{"formula": "Ta2Mo2O11", "sg": "R-3m", "case": "scheme: MBD-FI, parts: layers", "xc": "HSE06+TS (on r2SCAN+D4's structures)", "HSE06 exfoliation energy E_exf with TS dispersion correction [meV Å⁻²]": 38.79}
{"formula": "AsO2", "sg": "Pnma", "case": "scheme: MBD-FI, parts: layers", "xc": "HSE06+TS (on r2SCAN+D4's structures)", "HSE06 exfoliation energy E_exf with TS dispersion correction [meV Å⁻²]": 49.7}
{"formula": "LiNO2·H2O", "sg": "P21/c", "case": "scheme: MBD-FI, parts: layers", "xc": "HSE06+TS (on r2SCAN+D4's structures)", "remark": "unreliable with an alkali metal", "HSE06 exfoliation energy E_exf with TS dispersion correction [meV Å⁻²]": 50.2}
{"formula": "HfTe2", "sg": "P-3m1", "case": "scheme: MBD-FI, parts: layers", "xc": "HSE06+TS", "HSE06 exfoliation energy E_exf with TS dispersion correction [meV Å⁻²]": 26.6}
{"formula": "SrSb2O4", "sg": "C2/m", "case": "scheme: MBD-FI, parts: layers", "xc": "HSE06+TS (on r2SCAN+rVV10's structures)", "HSE06 exfoliation energy E_exf with TS dispersion correction [meV Å⁻²]": 21.4}
{"formula": "Sn2O3", "sg": "R-3", "case": "scheme: MBD-FI, parts: layers", "xc": "HSE06+TS", "HSE06 exfoliation energy E_exf with TS dispersion correction [meV Å⁻²]": 17.0}
{"formula": "ZrMo2O8", "sg": "P-3m1", "case": "scheme: MBD-FI, parts: layers", "xc": "HSE06+TS", "HSE06 exfoliation energy E_exf with TS dispersion correction [meV Å⁻²]": 39.2}
{"formula": "ZnN2H4Te", "sg": "P21", "case": "scheme: MBD-FI, parts: layers", "xc": "HSE06+TS (on r2SCAN+D4's structures)", "HSE06 exfoliation energy E_exf with TS dispersion correction [meV Å⁻²]": 26.5}
{"formula": "IrNb9Se20", "sg": "P-1", "case": "scheme: MBD-FI, parts: layers", "xc": "HSE06+TS (on r2SCAN+rVV10's structures)", "HSE06 exfoliation energy E_exf with TS dispersion correction [meV Å⁻²]": 32.2}
{"formula": "InSbSe", "sg": "P21/m", "case": "scheme: MBD-FI, parts: layers", "xc": "HSE06+TS (on r2SCAN+rVV10's structures)", "HSE06 exfoliation energy E_exf with TS dispersion correction [meV Å⁻²]": 24.7}
{"formula": "MoO2Br2", "sg": "Cc", "case": "scheme: MBD-FI, parts: layers", "xc": "HSE06+TS (on r2SCAN+D4's structures)", "HSE06 exfoliation energy E_exf with TS dispersion correction [meV Å⁻²]": 11.1}
{"formula": "ZrP2O6F2", "sg": "P-3m1", "case": "scheme: MBD-FI, parts: layers", "xc": "HSE06+TS (on r2SCAN+D4's structures)", "HSE06 exfoliation energy E_exf with TS dispersion correction [meV Å⁻²]": 18.7}
{"formula": "rhombohedral Sb2Te3", "case": "scheme: MBD-FI, parts: layers", "xc": "HSE06+TS (on r2SCAN+D4's structures)", "HSE06 exfoliation energy E_exf with TS dispersion correction [meV Å⁻²]": 16.9}
{"formula": "Pb4Sb2Te2S5", "sg": "R-3m", "case": "scheme: MBD-FI, parts: layers", "xc": "HSE06+TS (on r2SCAN+rVV10's structures)", "HSE06 exfoliation energy E_exf with TS dispersion correction [meV Å⁻²]": 16.7}
{"formula": "SbPO4", "sg": "P21/m", "case": "scheme: MBD-FI, parts: layers", "xc": "HSE06+TS (on r2SCAN+rVV10's structures)", "HSE06 exfoliation energy E_exf with TS dispersion correction [meV Å⁻²]": 27.1}
{"formula": "3R-TaS2", "sg": "R3m", "case": "scheme: MBD-FI, parts: layers", "xc": "HSE06+TS", "HSE06 exfoliation energy E_exf with TS dispersion correction [meV Å⁻²]": 33.2}